Computed values

## baddeleyite-type hafnia, Sn_Hf-W_Hf complex, charge 0, spin 1, about C1 symmetry, nucleus: O with 1 W at 2.13 Å and 3 Hf at 2.14 to 2.26 Å, 2.13 Å from the atom with the most spin
r2SCAN on HSE06 geometries results
remark: in a test radical the isotropic part was over 25% off the all-electron value
isotropic ¹⁷O hyperfine constant A_iso: -3.49 MHz
uniaxial hyperfine constant b of the oxygen-17 nucleus (A∥ = a + 2b): -2.56 MHz